DFT results

In₂Ga₂P₃As (R3m), neutral hydrogen at an interstitial site (Hᵢ), 48-site supercell / r2SCAN+rVV10 (remark: doubtful) / calculated widest DOS gap near the Fermi level E_F 0.280 eV
Y₂Au₃Zn₄Al (C222), substitutional cadmium impurity at the gold site (CdAu) (8-fold site), 1/9 substitution / r2SCAN / density of states within about 0.4 eV of the Fermi energy 0.438 states/eV per atom